First-principles data

Crystal	Space group	Theory	Modulus of rigidity [GPa]	Modulus of elasticity in tension [GPa]
CaGa2	P63/mmc, No. 194	DFT-r2SCAN	48	112